Simulation summary

Q: What does r2SCAN + SOC give for CrLiO$_3$F in C2/m, no. 12?
A: The electronic band gap at the r2SCAN+SOC level is 3.01 eV.

Task: estimate the r2SCAN + SOC result for C$_{13}$H$_{17}$BrCl$_2$N$_2$OPtS in P$\bar{1}$, no. 2.
Answer: electronic band gap at the r2SCAN+SOC level 3.73 eV